Calculated properties

## a-InGaZnO₄ cooled at a rate of 270 × 10¹² K/s, O atom (of a hydroxyl; neighbours Ga at 2.02 Å (which has 5 O), Zn at 2.07 Å (5 O), In at 2.23 Å (5 O); H at 0.974 Å; 0.97 Å from the defect) at interstitial H (charge +1; as a hydroxyl; nearest metals Zn at 2.6 Å, Ga at 2.7 Å, In at 2.7 Å, Zn at 2.7 Å and Zn at 2.8 Å)
r2SCAN with half a core hole results
remark: such values missed their lab check; a learned potential made the glass
shift of the onset of the O K-edge absorption (relative to the same atom without the defect): 2.11 eV
shift of the centroid of the O K-edge absorption (relative to the same atom without the defect): 1.67 eV

## amorphous SiO2 with 4.1 OH per nm², reaction O-H* + MoCl5 → O-MoCl4* + HCl at a full inhibitor layer of butyl(dimethylamino)dimethylsilane (bound by SiMe2(nBu)(NMe2) + H* → SiC6H15* + C2H7N; 2.1 per nm²), less one molecule per cell,, 1.45 nm² cell, gas at 10 Pa
transition-state theory on HSE06-D3(BJ)//r2SCAN+rVV10 results
remark: not checked against measurements; one patch of a glass that a learned potential made; the slab has a lower form; with estimated vibrations
log10 of the net rate per site in s⁻¹, ignoring competing reactions (250 °C): -0.1
log10 of the net rate per site in s⁻¹, ignoring competing reactions (400 °C): -0.3
log10 of the net rate per site in s⁻¹, ignoring competing reactions (550 °C): -0.5